Simulation summary

ordered In0.5Ga0.5N in P3m1, #156, at 8 GPa; DFT (PBE); lattice constant a: 3.332 Å; lattice constant c: 5.474 Å; density: 6.707 g/cm³; mean distance to the nearest neighbour: 1.984 Å; shortest distance from In to its first shell of neighbours: 2.091 Å; longest distance from In to its first shell of neighbours: 2.154 Å
CuAg7O4 in R-3m, #166; DFT (PBE); lattice constant a: 6.998 Å; lattice constant c: 15.12 Å; density: 6.859 g/cm³; mean distance to the nearest neighbour: 2.025 Å; shortest distance from Ag to its first shell of neighbours: 2.060 Å; longest distance from Ag to its first shell of neighbours: 2.133 Å